Relaxed structures from a DFT study of an O vacancy holding one H in amorphous In-Zn oxide (In:Zn = 1:2)

They can include metastable forms and reference structures, such as a clean host or a free molecule. Learned potentials proposed many of the starting structures, and made any amorphous part.

A periodic cell (HIn24O83Zn48, charge +1), relaxed in r2SCAN:
156
Lattice="12.4829 0 0 0 12.4829 0 0 0 12.4829" pbc="T T T"
O 12.277 11.843 0.038
Zn 2.595 0.139 0.216
In 4.858 7.953 0.277
O 11.525 2.808 0.486
O 2.407 4.508 0.487
O 8.102 3.782 0.566
O 9.19 6.881 0.697
O 0.009 8.429 0.687
In 8.328 9.064 0.658
Zn 11.42 0.891 0.789
O 9.46 0.9 0.902
O 7.5 11.222 0.923
Zn 5.585 11.519 0.908
O 2.078 1.804 1.043
O 5.778 6.044 1.044
O 2.2 10.816 1.038
O 5.022 2.786 1.14
O 2.874 7.675 1.052
Zn 9.656 2.857 1.226
O 11.801 5.623 1.227
In 0.577 3.925 1.326
Zn 4.266 4.616 1.289
O 5.083 9.692 1.647
Zn 6.791 3.13 1.934
Zn 0.264 7.214 2.122
In 0.417 11.249 2.105
Zn 3.687 1.792 2.21
In 9.764 5.935 2.506
O 4.488 12.442 2.503
O 11.158 10.106 2.626
In 8.454 12.181 2.621
O 12.157 0.627 2.707
O 8.323 9.12 2.711
H 10.507 10.84 2.691
In 3.459 10.584 2.771
O 9.718 3.908 2.904
O 7.357 1.535 3.027
Zn 3.066 7.229 2.967
O 3.908 5.429 3.063
Zn 5.831 6.035 3.059
Zn 6.434 9.487 3.094
O 0.52 3.665 3.37
O 1.38 6.337 3.399
O 11.21 7.226 3.368
O 6.587 4.319 3.483
Zn 1.002 1.751 3.568
O 2.868 2.422 3.846
O 1.6 11.058 3.809
Zn 5.787 0.584 3.885
O 5.719 7.822 3.886
O 6.705 11.272 3.937
Zn 10.627 0.177 3.986
In 9.914 8.714 3.951
O 3.122 8.889 4.016
Zn 8.595 2.653 4.083
Zn 11.249 3.632 4.135
In 2.433 4.546 4.288
O 8.785 6.664 4.347
O 10.393 2.003 4.733
Zn 12.386 6.269 4.712
Zn 1.426 9.338 4.918
Zn 7.129 7.333 5.101
In 5.925 3.763 5.374
Zn 4.517 8.532 5.402
O 5.328 1.625 5.466
O 10.969 4.991 5.528
Zn 1.222 12.116 5.468
O 0.963 1.579 5.611
O 11.558 12.085 5.608
Zn 7.04 10.811 5.736
O 7.945 3.183 5.837
O 0.473 7.873 5.772
O 10.234 9.356 5.865
In 3.107 1.927 5.958
O 3.881 3.97 5.968
O 1.28 5.134 5.975
In 8.918 5.271 6.115
O 6.753 5.707 6.202
O 7.118 8.965 6.215
O 3.884 6.99 6.357
O 3.217 12.358 6.377
In 11.458 1.516 6.498
O 1.097 10.455 6.518
O 4.667 10.007 6.717
Zn 5.124 0.071 6.826
Zn 11.35 7.883 6.837
Zn 11.565 10.619 6.777
Zn 7.938 1.489 6.868
In 1.929 6.875 7.027
O 7.073 12.198 7.041
Zn 12.191 4.74 7.059
Zn 8.8 8.762 7.116
O 9.67 7.021 7.267
Zn 5.358 6.327 7.403
O 9.753 1.211 7.639
In 2.854 10.542 7.596
O 11.818 3.098 7.91
Zn 3.362 4.252 7.872
O 2.634 2.416 8.089
Zn 6.03 9.502 8.053
O 8.934 4.671 8.199
O 12.313 6.487 8.233
O 11.316 9.674 8.423
O 2.148 8.548 8.463
Zn 9.412 2.906 8.621
O 5.298 4.575 8.561
O 5.066 0.875 8.651
O 7.47 2.097 8.754
O 2.55 5.737 8.778
O 5.489 7.693 8.842
Zn 5.639 2.684 8.921
O 8.126 9.145 8.875
O 12.169 0.399 9.128
In 0.814 2.202 9.097
Zn 7.24 4.934 9.149
In 9.956 6.301 9.228
In 6.964 0.004 9.365
O 2.754 11.454 9.447
Zn 10.277 0.635 9.483
Zn 3.39 0.967 9.499
In 0.243 8.391 9.489
O 5.904 10.698 9.597
In 3.559 7.54 9.701
Zn 0.767 5.39 9.784
In 9.742 9.87 9.903
Zn 7.026 8.047 10.065
O 8.962 11.868 10.098
O 8.074 6.397 10.238
O 10.748 7.978 10.378
O 9.819 2.369 10.482
In 0.838 11.774 10.462
O 0.794 3.625 10.612
Zn 4.295 10.812 10.623
O 4.132 2.765 10.738
Zn 4.773 4.604 10.673
O 11.043 5.278 10.67
O 1.905 1.068 10.816
O 6.692 4.205 10.895
O 0.983 6.923 10.991
O 0.595 9.821 10.965
Zn 11.28 3.451 11.137
Zn 7.976 2.704 11.261
O 4.115 6.276 11.286
O 3.673 9.049 11.254
O 6.988 1.012 11.362
Zn 2.377 2.85 11.745
Zn 5.248 1.665 11.955
O 6.82 8.183 12.002
O 9.73 10.062 12.018
O 4.406 12.27 12.028
Zn 8.508 12.297 12.037
In 11.358 6.837 12.065
In 7.52 5.747 12.247
Zn 2.326 6.279 12.235
Zn 1.921 9.117 12.395
Zn 11.586 9.961 12.404

A periodic cell (HIn24O83Zn48, charge +1), relaxed in HSE06:
156
Lattice="12.4829 0 0 0 12.4829 0 0 0 12.4829" pbc="T T T"
O 12.286 11.843 0.05
Zn 2.625 0.107 0.206
In 4.855 7.959 0.266
O 11.544 2.832 0.492
O 2.372 4.501 0.494
O 8.091 3.77 0.565
O 9.118 6.861 0.726
O 0.001 8.424 0.663
In 8.329 9.044 0.658
Zn 11.432 0.907 0.798
O 9.472 0.917 0.888
O 7.517 11.222 0.935
Zn 5.595 11.497 0.924
O 2.109 1.759 1.031
O 5.763 6.047 1.031
O 2.882 7.675 1.025
O 2.198 10.802 1.047
O 5.019 2.783 1.147
Zn 9.666 2.877 1.222
O 11.754 5.651 1.21
In 0.542 3.996 1.345
Zn 4.247 4.602 1.302
O 5.079 9.68 1.662
Zn 6.783 3.128 1.947
Zn 0.203 7.234 2.122
In 0.433 11.273 2.108
Zn 3.685 1.776 2.215
In 9.71 5.96 2.526
O 4.49 12.424 2.517
In 8.473 12.193 2.609
O 12.169 0.631 2.707
O 8.345 9.099 2.704
O 11.198 10.115 2.656
H 10.522 10.816 2.651
In 3.458 10.577 2.766
O 9.704 3.936 2.901
Zn 3.022 7.228 2.934
O 7.373 1.535 3.03
O 3.883 5.439 3.06
Zn 5.805 6.045 3.053
Zn 6.453 9.483 3.093
O 0.506 3.678 3.364
O 1.348 6.325 3.355
O 11.173 7.227 3.375
O 6.556 4.328 3.488
Zn 0.999 1.775 3.565
O 2.866 2.447 3.842
O 1.613 11.07 3.802
Zn 5.808 0.57 3.885
O 5.735 7.825 3.904
O 6.726 11.265 3.939
Zn 10.645 0.173 3.994
In 9.917 8.732 3.963
O 3.104 8.883 3.989
Zn 8.605 2.655 4.091
Zn 11.231 3.655 4.134
In 2.434 4.552 4.287
O 8.775 6.669 4.377
O 10.406 2.01 4.729
Zn 12.392 6.28 4.704
Zn 1.426 9.345 4.915
Zn 7.124 7.344 5.138
In 5.928 3.761 5.372
Zn 4.483 8.508 5.383
O 5.326 1.631 5.453
O 10.957 5.006 5.532
Zn 1.225 12.115 5.471
O 0.973 1.573 5.598
O 11.56 12.1 5.635
Zn 7.076 10.823 5.735
O 7.943 3.194 5.836
O 0.476 7.873 5.77
In 3.106 1.928 5.941
O 10.24 9.347 5.871
O 3.888 3.958 5.961
O 1.286 5.146 5.951
In 8.913 5.283 6.132
O 6.753 5.703 6.217
O 7.135 8.986 6.247
O 3.86 6.975 6.355
O 3.229 12.375 6.399
In 11.463 1.532 6.487
O 1.109 10.455 6.517
O 4.629 9.971 6.702
Zn 5.134 0.119 6.844
Zn 11.574 10.614 6.78
Zn 7.947 1.496 6.878
Zn 11.358 7.876 6.856
Zn 12.194 4.749 7.042
In 1.919 6.872 7.035
O 7.076 12.206 7.041
Zn 8.815 8.755 7.142
O 9.681 7.012 7.295
Zn 5.333 6.313 7.399
O 9.769 1.243 7.636
In 2.857 10.547 7.588
O 11.868 3.091 7.878
Zn 3.368 4.234 7.868
Zn 6.009 9.485 8.023
O 2.632 2.402 8.079
O 8.921 4.684 8.209
O 12.354 6.495 8.217
O 11.322 9.665 8.432
O 2.148 8.54 8.47
Zn 9.389 2.917 8.633
O 5.296 4.562 8.565
O 5.083 0.871 8.681
O 7.476 2.083 8.761
O 2.564 5.733 8.769
O 5.486 7.685 8.84
O 8.163 9.118 8.91
Zn 5.654 2.675 8.992
O 12.175 0.404 9.148
In 0.822 2.193 9.088
Zn 7.225 4.944 9.156
In 9.915 6.312 9.257
O 2.754 11.442 9.435
In 6.975 12.473 9.364
Zn 10.275 0.648 9.476
Zn 3.383 0.959 9.476
In 0.252 8.39 9.487
O 5.915 10.691 9.559
In 3.564 7.542 9.69
Zn 0.783 5.388 9.767
In 9.758 9.867 9.915
Zn 7.014 8.059 10.078
O 8.976 11.86 10.1
O 8.049 6.393 10.271
O 10.762 7.969 10.372
O 9.827 2.38 10.48
In 0.843 11.773 10.454
O 0.792 3.615 10.588
Zn 4.311 10.803 10.601
O 4.126 2.766 10.749
Zn 4.765 4.606 10.662
O 11.035 5.286 10.655
O 1.908 1.051 10.801
O 6.686 4.189 10.893
O 0.593 9.831 10.949
O 0.98 6.915 10.986
Zn 11.292 3.46 11.134
O 3.679 9.042 11.239
Zn 7.981 2.693 11.268
O 4.109 6.28 11.269
O 6.986 1.005 11.35
Zn 2.357 2.824 11.761
Zn 5.241 1.656 11.957
In 11.398 6.836 12.032
O 6.797 8.232 12.008
O 9.733 10.02 12.018
O 4.432 12.245 12.026
Zn 8.502 12.304 12.041
Zn 2.34 6.271 12.222
In 7.504 5.719 12.261
Zn 1.922 9.119 12.385
Zn 11.593 9.974 12.402
